First-principles data

Calculations on an O atom (bonded to 3 In and 1 Ga; 3.94 Å from the defect) at an O vacancy (charge 0; the missing O was bonded to 2 In and 2 Zn; nearest metals Zn at 1.7 Å, In at 1.9 Å, In at 2.1 Å, Zn at 2.6 Å and Zn at 3.2 Å) in amorphous phase of InGaZnO₄ (270 K/ps quench) with LAK on r2SCAN geometries (remark: such values missed their lab check; a learned potential made the glass; the sign means little, as η is near 1) yield an electric quadrupole coupling constant C_Q of the O-17 nucleus of 2.96 MHz.